DFT results

When the reaction O(surface) + 2 HCl(g) → 2 Cl(surface) + H2O(g) on initially clean anatase TiO$_{2}$(101) after substitution of 5.2 O atoms per nm², each by 2 Cl (1.16 nm² slab cell) is calculated with HSE06//r2SCAN+rVV10 (remark: not checked against measurements), the average ΔE of reaction over the coverage range from zero to the present coverage is -0.35 eV and the ΔE$_{r}$ averaged over the coverage interval starting at 3.4 nm⁻² and ending at this coverage is 0.10 eV.
We ran r2SCAN meta-GGA on a free-standing [100] NW (diameter 0.59 nm) of IrAl (Pm$\bar{3}$m) (6 atoms/cell, cell formula Al$_{3}$Ir$_{3}$) and found that its proportion of bulk bonds up to 3.11 Å long missing from the unrelaxed as-cut structure is 43 % and its undercoordinated atom fraction (as cut, before relaxation) is 100 %.
When vanadium (V, which isn't a vacancy) on In's site in bixbyite In2O3 (Ia-3) (on the 24d site with 6 O neighbours at a mean 2.19 Å) is calculated with r2SCAN with HSE06 band edges + a polaron self-interaction correction (remark: less sure for a partly filled d or f shell; the host's gap may be too narrow; this method missed its lab check), the (+2/+1) level relative to the valence band maximum is 1.68 eV and the (+2/+1) level's depth below the conduction band minimum is 0.93 eV.
When the reaction Hf(OiPr)4 → Hf(OiPr)3* + OiPr* (with further changes of bonds; Hf(OiPr)4 = tetraisopropoxohafnium) on Cu$_{2}$O(100) with 5.6 bridging OH/nm² (model of native copper oxide) (in-plane cell area 1.43 nm²) is calculated with rev-vdW-DF2//r2SCAN+rVV10 (remark: not checked against measurements; other bonds change too), the energy change from isolated reactants to adsorbed products, surface annealed is -1.26 eV.
When hydrogen interstitial defect in amorphous In-Ga-Zn oxide of metal composition In:Ga:Zn = 1:3:6 (q = -1, d(H–Zn) = 1.70 Å, 1.75 Å, d$_{min}$(H···O) = 2.55 Å) is calculated with r2SCAN meta-GGA (remark: a learned potential made the glass; this method's wavenumbers just missed their lab check), the highest harmonic vibrational frequency of H is 1422 1/cm and the q$_{Bader}$(H) is -0.43 e.
We ran RPBE//rev-vdW-DF2 on the reaction SiHCl3* → SiHCl2* + Cl* on Sc/Si-terminated ScSi(010) (axes c < a < b) (remark: it probably has a faster way to split; an earlier saddle may be higher; a reactant or product has no intact minimum) and found that its E$_{TS}$ relative to the gas-phase reactant is -2.16 eV.
When an O atom (bonded to 2 In and 2 Zn; to 2 In and 1 Zn without the defect; 3.40 Å from the defect) at an O vacancy (charge +2; the missing O was bonded to 1 In, 1 Ga and 1 Zn; nearest metals Zn at 2.2 Å, Ga at 3.0 Å, Zn at 3.4 Å, In at 3.4 Å and Zn at 3.4 Å) in amorphous InGaZnO$_{4}$ with a low mass density of 5.24 g cm⁻³ is calculated with r2SCAN meta-GGA (remark: not checked against measurements; a learned potential made the glass; the structure isn't a minimum in HSE06; includes a lasting rearrangement of the glass; without the cell's charged background, about 0.2 eV higher per unit of positive charge; with the core hole its sign may differ), the O 1s binding energy shift without final-state effects, relative to the O average in the defect-free film is -0.13 eV and the initial-state O 1s core-level binding energy shift relative to the same atom in the defect-free structure is 0.13 eV.
We ran r2SCAN+rVV10 on a short-circuited W(110)/Hf$_{0.5}$Zr$_{0.5}$O$_{2}$(001)/W(110) capacitor with a polar Pca2_1 film (8 cation planes thick, ordered alloy, at +2% biaxial strain, bcc W strained to fit the film, abrupt single-domain model, polarization counted from cubic fluorite, at the interface that the polarization points away from) (remark: not checked against measurements) and found that its areal number density of film Zr to electrode W contacts is 13.3 per nm², its minimum distance between Zr in the film and W in the electrode is 2.93 angstrom and its average Zr(film)–W(electrode) contact distance is 3.41 angstrom.
We ran ωB97M-V/SMD//B3LYP-D4 with no outer waters on the aqueous conversion of [Fe(C3H5NO2S)(H2O)3]⁺ (octahedral, sextet, ligand bound by 1 amine N, 1 carboxyl O and 1 thiol S) to [Fe(C3H5NO2S)(H2O)4]⁺ (octahedral, sextet, ligand bound by 1 carboxyl O and 1 thiol S) (balanced by liquid water; ligand, in any protonation state: L-cysteinate) (remark: not checked against measurements; a ligand is largely a radical, so the oxidation state is only formal) and found that its ΔG° at 25 °C is 25.8 kJ mol⁻¹.
We ran r2SCAN molecular dynamics on the Si recoil in Si (Fd$\bar{3}$m) (primary knock-on atom with 4 bonds to Si, directed along [0.29 0 -1], 44° from head-on with a bonded neighbor, aimed 1.4 Å wide of the Si atom 4.3 Å ahead, 144-atom system at 0 K) (remark: not checked against measurements; may depend on the cell's size, as an interstitial ended nearer an image of its vacancy; may be too low, as the damage wasn't relaxed; from the kinematics of one head-on collision with a free atom) and found that its threshold H ion energy for any lasting displacement damage is 177 eV, its threshold He ion energy for any lasting displacement damage is 54.3 eV, its threshold B ion energy for any lasting displacement damage is 29.5 eV, its threshold F ion energy for any lasting displacement damage is 24.6 eV, its threshold Ar ion energy for any lasting displacement damage is 24.4 eV and its threshold As ion energy for any lasting displacement damage is 29.9 eV.
We ran rev-vdW-DF2 on B substituting for one Al atom at a depth of 1.1 Å in Al-terminated Al$_{3}$Ti(110) (structural relaxation displaces boron from the site) (remark: this method missed its lab check on pure metals) and found that its reaction energy of B-for-Al substitution by BH$_{3}$ gas, with 3/2 H$_{2}$(g) and solid Al as by-products is 0.94 eV and its segregation energy relative to the equivalent site 4.0 Å below the surface (negative if this site is favored) is 0.60 eV.
We ran r2SCAN + T-matrix and Boltzmann transport on a substitutional Al impurity at the Si site (Al$_\text{Si}$) in 4H-SiC (4H, hexagonal silicon site, -1 charge state, defect density 1e20 cm⁻³, electron-phonon scattering neglected, isotropic average) (remark: this method missed its lab check on dopants that give free carriers) and found that its lattice thermal conductivity κ$_{L}$ at 300 K in the mass-only approximation for defect scattering is 428 W/(m K).
We ran r2SCAN+rVV10 on a substrate-free film of 10 cation layers cut parallel to (0001) from a wurtzite-type GaN crystal (P63mc) (adsorbate-free) (remark: not checked against measurements; the relaxation didn't fully converge) and found that its out-of-plane distance between metal-ion layers 7 and 8, numbered from the positively poled face is 2.584 angstrom, its out-of-plane distance between metal-ion layers 8 and 9, numbered from the positively poled face is 2.590 angstrom and its out-of-plane distance between metal-ion layers 9 and 10, numbered from the positively poled face is 2.608 angstrom.
We ran ωB97M-V//ωB97X-D3(BJ) on gaseous WI6 (name: tungsten hexaiodide) (remark: the neutral has a lower form) and found that its E(cation//rearranged cation) − E(cation//neutral) is -1.77 eV and its energy of the relaxed anion relative to the anion at the neutral geometry is -0.21 eV.
We ran ωB97M-V/SMD//B3LYP-D4 on the aqueous cleavage of the Si-Si bond of Si(AsH2)(SiH3)(OH)-SiH3 (a cluster model of silicon with arsenic) by OH⁻ (1 M etchant, 3 more waters treated explicitly, associative channel) (remark: this method missed its lab check) and found that its Gibbs free energy barrier at 25 °C (largest rise from the reactants or any preceding minimum) is 54.6 kJ mol⁻¹, its decadic logarithm of the Eyring–Polanyi rate per bond in s⁻¹ at 25 °C with etchant at 1 mol dm⁻³ is 3.2 and its dilute-limit log k at 25 °C (k = second-order Eyring rate constant per bond in M⁻¹ s⁻¹) is 5.6.
When a surface O atom (bonded to 3 Ti, and to In of the adsorbate; level with the adsorbate-free surface's top heavy atom) beside intact adsorbed InMe3 on O/TiN(111) (1 ML in bulk-continuation N sites, 1/3 of the O present as OH) (adsorbate coverage of 1.08 per nm²) is calculated with RPBE ΔSCF on r2SCAN+rVV10 geometries (remark: its lab check passed, but had no case like this; an idealized termination), the O 1s core-electron binding energy (CEBE) from E$_{F}$ on a scale anchored to one measured line is 530.39 eV.